Simulation summary

HSE06 hybrid DFT predicts that diffusion of interstitial Pt in zircon-type ZrSiO$_{4}$ (path: the lowest for long-range travel along one line, charge 0) (remark: a rival form or path lies close; not checked against measurements) has a minimum eigenvalue of ΔP$_{ij}$ = P$_{ij}$(saddle) − ⟨P$_{ij}$(ground state)⟩, averaged over orientations, P being the elastic dipole tensor (positive for expansion) of -0.1 eV, a middle principal value of the elastic dipole difference between the transition state and the orientational average of the ground state, positive for expansion of 0.8 eV and a ΔP$_{max}$, largest principal elastic dipole of the transition state after subtracting the orientation-averaged ground-state dipole (positive for dilatation of the crystal) of 6.1 eV.
r2SCAN on HSE06 geometries gives C on O's site next to Ge on Zr's site in monoclinic ZrO2 (space group P21/c) (charge -1, spin 1/2, on the O site with 4 Zr at a mean 2.21 Å, about C1 symmetry, nucleus: Ge with 3 O at 1.81 to 1.87 Å and 1 C at 1.91 Å, part of the defect, 1.91 Å from the atom with the most spin) (remark: this charge is never the stable one) a C$_{Q}$(⁷³Ge) of 75.5 MHz and an integrated spin magnetization in the atom's Voronoi volume of -0.004 electrons.